DFT results

orthorhombic scandium tungstate by DFT-HSE06 -> computed E_g^dir 5.86 eV, computed electronic band gap E_g with SOC included 5.75 eV
tantalum molybdenum telluride TaMoTe4 [No. 31] by r2SCAN+D4 -> E_form -0.37 eV/atom
BaHSi2B2O8F [No. 1] by DFT-r2SCAN -> volume 10.6 A^3/atom
mercury osmium oxide HgOsO4 [No. 65] by DFT-r2SCAN -> E_form -0.81 eV/atom
silver bismuth aluminum oxide AgBi23Al8O48 [No. 6] by r2SCANh -> computed band gap 1.58 eV
TiWSiO7 [P21] by DFT-r2SCAN -> E_form -2.75 eV/atom
potassium tin arsenide KSnAs [No. 164] by r2SCAN+rVV10 -> bulk modulus B 31 GPa
trivanadium tetrasulfide (V3S4) [No. 1] by DFT-r2SCAN -> calculated density 3.72 g/cm^3, energy above the convex hull of competing phases 80 meV atom⁻¹, cohesive energy of the solid 4.91 eV/atom, density of states at the Fermi level 0.20 per eV per atom
titanium trialuminide (TiAl3) [No. 139] by DFT-r2SCAN -> volume 15.6 A^3/atom
Ti4TaN6 [C2/m], interstitial He by DFT-r2SCAN (remark: in a cell of 22 atoms) -> binding energy of an extra helium atom to the host lattice -1.07 eV, relaxation volume Ω_rel of an interstitial helium atom 2.2 Å^3
U4Zr5C9 [P-31m], (10-13) surface by DFT-r2SCAN -> surface energy per unit area 2.26 J m⁻²
Sr4Ca2Mn2TiGe3O18 [No. 147] by DFT-r2SCAN -> volume 10.9 A^3/atom
magnesium bismuth telluride Mg5Bi2Te2 [No. 137], (101) surface by r2SCAN+rVV10 (remark: may be polar) -> surface energy per unit area 0.52 J m⁻²
TlCa2Mo2ReO12 [No. 15] by DFT-r2SCAN -> magnetization M 0.00 μB per atom
scandium indium sulfide Sc7In3S12 [No. 8] by r2SCAN+rVV10 -> volume 22.7 A^3/atom
LiInSe2 [R-3m], no spin by r2SCAN+rVV10 -> calculated density 5.44 g/cm^3, cohesive energy of the solid 3.40 eV/atom; vs experiment: LiInSe2 (orthorhombic, Pna21): density 4.47 g/cm³
calcium magnesium aluminum carbide CaMgAl4C4 [No. 164] by evGW0 -> computed band gap 2.08 eV
BaSb2Te4 [No. 62] by DFT-HSE06 -> computed E_g^dir 0.83 eV, computed electronic band gap E_g with SOC included 0.55 eV
ordered SbTe0.5Se2.5 [No. 63], (010) surface by r2SCAN+rVV10 -> surface energy per unit area 0.17 J m⁻²
Nb2GeB2 [No. 59] by DFT-r2SCAN -> shear modulus μ 173 GPa, Young's modulus (Y) 413 GPa
gadolinium indium gallium selenide GdIn6GaSe20 [No. 4] by DFT-r2SCAN (remark: the magnetic order is undecided) -> maximum on-site magnetic moment 6.98 Bohr magnetons, saturation magnetisation μ_0M_s 0.10 T, min(E_non-FM) − E_FM 0.0 meV per magnetic atom
magnesium niobium oxide MgNbO3 [No. 161], (10-17) surface by DFT-r2SCAN -> surface energy per unit area 1.32 J m⁻²
phosphorus heptasulfide (P4S7) [No. 14] by r2SCAN+rVV10 -> computed E_g^dir 2.73 eV
CsAgZnGeP4 [I-4] by r2SCAN+rVV10 -> E_form -0.24 eV/atom